DFT results

Ga-Zn-O in the amorphous phase (Ga:Zn at. ratio 2:1), Zn atom (bonded to 3 O; to 4 O without the defect; 3.68 Å from the defect) at interstitial H (charge -1; as a hydroxyl; nearest metals Ga at 2.5 Å, Zn at 2.5 Å, Zn at 2.5 Å, Ga at 3.0 Å and Ga at 3.0 Å) / DFT-r2SCAN (remark: not checked against measurements; a learned potential made the glass; metals trap two of the electrons; includes a lasting rearrangement of the glass; without the cell's charged background, about 0.2 eV higher per unit of positive charge; with the core hole its sign may differ) / initial-state contribution to the Zn 1s binding energy shift from the average over Zn atoms in the defect-free film: 0.88 eV / initial-state Zn 1s core-level binding energy shift relative to the same atom in the defect-free structure: 0.80 eV
amorphous phase of In-Ga-Zn-O with 2:1:3 cation stoichiometry, Zn atom (bonded to 4 O; 3.38 Å from the defect) at an O vacancy (charge 0; the missing O was bonded to 1 Ga and 3 Zn; nearest metals Ga at 1.6 Å, Zn at 1.7 Å, Zn at 1.9 Å, Zn at 2.4 Å and Zn at 3.4 Å) / DFT-r2SCAN (remark: not checked against measurements; a learned potential made the glass; with the core hole its sign may differ) / initial-state contribution to the Zn 1s binding energy shift from the average over Zn atoms in the defect-free film: -0.29 eV / initial-state Zn 1s core-level binding energy shift relative to the same atom in the defect-free structure: -0.06 eV
Ga-Zn-O in the amorphous phase (Ga:Zn at. ratio 1:5), Zn atom (bonded to 4 O; 2.43 Å from the defect) at interstitial H (charge +1; as a hydroxyl; nearest metals Zn at 2.4 Å, Ga at 2.5 Å, Zn at 2.6 Å, Zn at 2.6 Å and Zn at 2.8 Å) / DFT-r2SCAN (remark: not checked against measurements; a learned potential made the glass; includes a lasting rearrangement of the glass; without the cell's charged background, about 0.2 eV higher per unit of positive charge; with the core hole its sign may differ) / initial-state contribution to the Zn 1s binding energy shift from the average over Zn atoms in the defect-free film: 0.40 eV / initial-state Zn 1s core-level binding energy shift relative to the same atom in the defect-free structure: 0.20 eV
In-Zn-O in the amorphous phase (In:Zn at. ratio 2:1), Zn atom (neighbours O at 1.87, 1.98, 2.08 and 2.11 Å; nearest metal Zn at 2.71 Å), defect-free, quenched sample 6 / DFT-r2SCAN (remark: not checked against measurements; a learned potential made the glass) / initial-state contribution to the Zn 1s binding energy shift from the average over Zn atoms in the defect-free film: 0.25 eV
amorphous Ga-Zn oxide (Ga:Zn = 1:2), Zn atom (bonded to 4 O; 3.50 Å from the defect) at an O vacancy (charge +2; the missing O was bonded to 1 Ga and 2 Zn; nearest metals Zn at 2.4 Å, Ga at 2.4 Å, Zn at 3.0 Å, Zn at 3.2 Å and Zn at 3.5 Å) / DFT-r2SCAN (remark: not checked against measurements; a learned potential made the glass; without the cell's charged background, about 0.2 eV higher per unit of positive charge; with the core hole its sign may differ) / initial-state contribution to the Zn 1s binding energy shift from the average over Zn atoms in the defect-free film: 0.58 eV / initial-state Zn 1s core-level binding energy shift relative to the same atom in the defect-free structure: 0.22 eV
amorphous In-Ga-Zn oxide (In:Ga:Zn = 2:3:1), Zn atom (bonded to 4 O; 3.07 Å from the defect) at an O vacancy (charge 0; the missing O was bonded to 2 In and 1 Ga; nearest metals Ga at 1.5 Å, In at 1.7 Å, In at 2.5 Å, Ga at 2.8 Å and Zn at 3.1 Å) / DFT-r2SCAN (remark: not checked against measurements; a learned potential made the glass; with the core hole its sign may differ) / initial-state contribution to the Zn 1s binding energy shift from the average over Zn atoms in the defect-free film: 0.37 eV / initial-state Zn 1s core-level binding energy shift relative to the same atom in the defect-free structure: 0.23 eV
In-Zn-O in the amorphous phase (In:Zn at. ratio 1:2), Zn atom (bonded to 4 O; 2.09 Å from the defect) at an O vacancy holding one H (charge +1; as H on metal; the missing O was bonded to 5 Zn; nearest metals Zn at 1.9 Å, Zn at 2.0 Å, Zn at 2.1 Å, Zn at 2.4 Å and Zn at 2.5 Å) / DFT-r2SCAN (remark: not checked against measurements; a learned potential made the glass; without the cell's charged background, about 0.2 eV higher per unit of positive charge; with the core hole its sign may differ) / initial-state contribution to the Zn 1s binding energy shift from the average over Zn atoms in the defect-free film: 0.26 eV / initial-state Zn 1s core-level binding energy shift relative to the same atom in the defect-free structure: -0.07 eV
amorphous InGaZnO₄ generated with a cooling rate of 3 K/ps, Zn atom (bonded to 4 O; 2.66 Å from the defect) at an O vacancy (charge +2; the missing O was bonded to 1 In, 1 Ga and 1 Zn; nearest metals In at 2.1 Å, Ga at 2.4 Å, Zn at 2.7 Å, Ga at 3.6 Å and Ga at 3.7 Å) / DFT-r2SCAN (remark: not checked against measurements; a learned potential made the glass; includes a lasting rearrangement of the glass; without the cell's charged background, about 0.2 eV higher per unit of positive charge; with the core hole its sign may differ) / initial-state contribution to the Zn 1s binding energy shift from the average over Zn atoms in the defect-free film: 0.28 eV / initial-state Zn 1s core-level binding energy shift relative to the same atom in the defect-free structure: 0.54 eV